## (11-20)-oriented CoNi$_{3}$Cu$_{3}$ surface [No. 160], slab thickness = 3.7 Å
DFT (r2SCAN) results
DOS near E$_{F}$ (about ±0.2 eV): 0.651 states/eV per atom
spin polarization near the Fermi level: -57.71 %
largest on-site spin moment: 2.093 μ_B

## C [P6/mmm], neutral H interstitial, 72-atom cell, from the pure elements
hybrid DFT (HSE06) results
remark: doubtful: it includes the strain energy of another functional's geometry
defect formation energy: 2.92 eV

## Ta$_{4}$ScV$_{7}$ [No. 35], small pair separation
DFT (r2SCAN) results
minimum Sc–Sc separation: 2.635 Å

## (100)-oriented RuNbO$_{4}$ surface [No. 113], slab thickness = 9.6 Å
DFT (r2SCAN) results
electron work function: 6.31 eV

## Cs$_{2}$Mg$_{2}$KTlTe$_{4}$ [No. 8]
PET-OMAD-S (machine-learned potential) results
shear modulus (VRH average): 6.31 GPa
Hill Young's modulus E$_{H}$: 16.30 GPa
highest Γ-point phonon frequency of the simulation cell: 256.7 1/cm
Poisson's ratio (Voigt–Reuss–Hill average): 0.291
polycrystalline longitudinal sound velocity: 2.207 km s⁻¹
transverse sound velocity v$_{t}$ of the polycrystalline aggregate: 1.198 km s⁻¹

## Hf3ZrPd2 [P4mm], neutral Zr-on-Hf antisite (next to 9 Hf and 5 Pd), 24-atom cell
LAK results
DOS near E$_{F}$ (about ±0.4 eV): 0.626 states/eV per atom

## Ti$_{4}$Rh$_{5}$Cu [No. 123], neutral copper vacancy, 40-atom cell, μ$_{i}$ = μ$_{i}$(pure element)
DFT (PBEsol) results
defect formation energy: 1.11 eV

## AuCu$_{5}$Ga$_{2}$ [No. 139], neutral gallium-on-copper antisite defect (next to 8 Cu and 4 Ga), 32-atom host supercell
HSEsol results
DOS near E$_{F}$ (about ±0.4 eV): 0.237 states/eV per atom

## Y6Ag4AlGa [I4/mmm]
optB88-vdW results
remark: doubtful: it includes the strain energy of another functional's geometry
mixing enthalpy with respect to P4/mmm Y$_{3}$Ag$_{2}$Al and P4/mmm Y$_{3}$Ag$_{2}$Ga: 3.402 meV per atom

## iridium bismuth oxide IrBi2O6 [Pc]
DFT (r2SCAN) results
cell parameter a: 8.776 Å
lattice parameter b: 5.219 Å
lattice parameter c: 5.233 Å
conventional unit cell angle β: 106.2 deg

## Ag$_{3}$Sn, (100)-oriented film, film thickness ca. 9 Å, Miller–Bravais indices {11-20} in the underlying hexagonal lattice
hybrid DFT (HSE06) results
remark: doubtful
DOS near E$_{F}$ (about ±0.2 eV): 0.364 states/eV per atom

## Pb4SnSeTe4 [I4mm]
HISS results
calculated minimum direct band gap: 0.644 eV

## NbW$_{3}$ [No. 225]
HSE12s+SOC results
DOS near E$_{F}$ (about ±0.2 eV): 0.299 states/eV per atom
average v$_{F}$: 8.382 10⁵ m/s

## PtTiNb$_{2}$S$_{8}$ [No. 156]
DFT (r2SCAN) results
DOS near E$_{F}$ (about ±0.4 eV): 0.347 states/eV per atom

## Ba$_{2}$Cu$_{3}$O$_{5}$ [No. 65]
hybrid DFT (HSE06) results
calculated energy band gap: 0.00 eV

## (11-20)-oriented Hf$_{4}$GePN$_{2}$ surface [No. 187], slab thickness = 6.6 Å
DFT (r2SCAN) results
DOS near E$_{F}$ (about ±0.2 eV): 0.521 states/eV per atom

## (10-10)-oriented Pt$_{5}$Al surface [No. 189], slab thickness = 4.1 Å
r2SCAN+SOC results
remark: doubtful: it includes the strain energy of another functional's geometry
surface energy σ: 2.11 J/m²

## Fe3PtPdNi3 [P4mm], neutral Ni-on-Pt antisite, 32-atom cell
DFT (r2SCAN) results
average outward displacement of the defect's nearest neighbors: -0.049 Å
greatest distance moved by any host atom: 0.052 Å

## LaFeSi$_{2}$ [No. 63]
MACE-MPA-0 (machine-learned potential) results
atomic volume: 18.1 A^3/atom

## (110)-oriented Au$_{4}$CuGa$_{2}$ surface [No. 55], slab thickness = 10.9 Å
HSEsol results
DOS near E$_{F}$ (about ±0.2 eV): 0.258 states/eV per atom

## La$_{6}$In$_{2}$N, (111)-oriented film, film thickness ~12 Å, plane indexed on the ordered lattice, Ga replacing the outermost In atoms
DFT (PBEsol) results
electron work function: 2.99 eV

## (100)-oriented Au$_{6}$Cu$_{3}$Ga$_{2}$ surface [No. 2], slab thickness = 9.1 Å
MACE-MPA-0 (machine-learned potential) results
surface energy σ: 0.75 J/m²

## Nb$_{3}$Ir$_{5}$ [No. 38]
optB88-vdW results
DOS near E$_{F}$ (about ±0.4 eV): 0.697 states/eV per atom

## YCu3Al2 [Cmcm], neutral Cu-on-Al antisite, 24-atom cell
DFT (r2SCAN) results
average outward displacement of the defect's nearest neighbors: -0.019 Å
greatest distance moved by any host atom: 0.082 Å

## (11-20)-oriented RuCo$_{5}$Ni surface [No. 160], slab thickness = 3.8 Å
DFT (r2SCAN) results
mean NN distance: 2.304 Å
geometric slab thickness excluding atomic radii: 2.405 Å
smallest interatomic separation: 2.195 Å

## Hf$_{3}$S$_{5}$Te [No. 157], free-standing 2D crystal, layer count 4
r2SCAN+D3(BJ) results
hole conductivity effective mass (directional harmonic mean): 0.276 m₀

## (10-11)-oriented MgNi$_{6}$Ge$_{6}$ surface [No. 191], slab thickness = 11.4 Å
HISS results
electron work function: 3.98 eV

## Cu$_{2}$FeSiS$_{4}$ [No. 31], germanium incorporated on the silicon sublattice, 1 in every 4 substituted
DFT (r2SCAN) results
cell parameter a: 7.410 Å
lattice parameter b: 6.361 Å
lattice parameter c: 6.120 Å
mean dopant–neighbour distance over the 4 closest atoms: 2.249 Å
lattice volume change on a per-atom basis: 0.819 %

## TiNb$_{4}$C$_{4}$ [No. 87]
r2SCAN+D3(BJ)-ATM results
DOS near E$_{F}$ (about ±0.4 eV): 0.402 states/eV per atom

## In$_{2}$Al$_{3}$BAs$_{6}$ [No. 8], germanium incorporated on the indium sublattice (site 2 of 2), 1 in every 6 substituted
DFT (LDA) results
remark: doubtful: it includes the strain energy of another functional's geometry
ΔE$_{sub}$: 0.74 eV

## (001)-oriented YFe$_{4}$Sn$_{6}$ surface [No. 121], slab thickness = 4.7 Å
BEEF-vdW results
DOS near E$_{F}$ (about ±0.2 eV): 0.900 states/eV per atom
spin polarization near the Fermi level: -12.52 %
largest on-site spin moment: 2.681 μ_B

## NbMoSSe$_{3}$ [No. 25], neutral niobium vacancy (next to 6 Se), 24-atom host supercell
DFT (LDA) results
remark: doubtful: the cell, or its vacuum, may be too small for this result
DOS near E$_{F}$ (about ±0.4 eV): 0.425 states/eV per atom